r2SCAN meta-GGA gives Mg2NiIr3Sn4 (P-4m2) a Ni quadrupolar coupling constant CQ (absolute value) of 2.77 MHz and a highest Ni NQR frequency of 1.38 MHz.